Calculations on Ta₃Rh₄Cu (#51) with DFT-r2SCAN yield a density of states at the Fermi level of 0.58 per eV per atom.